Calculated properties

* MoWS4 [P-6m2], -0.5% biaxial strain in the (0001) plane: GFN1-xTB (tight binding) (remark: doubtful: it relaxed to a cell whose proportions differ from the given one's by over 8%) volume 17.2 Å³/atom
* WMoO6 [Cmmm, no. 65]: PET-OMAD-S (machine-learned potential) lowest optical phonon at the zone centre (negative if imaginary) -280.7 cm⁻¹
* NaGaP2S7 [C2, no. 5]: PBEsol hole mass (harmonic mean over directions) 2.652 m_e
* Hf4CN3 [Cmmm, no. 65]: r2SCAN density of states within about 0.2 eV of the Fermi level 0.262 states/eV per atom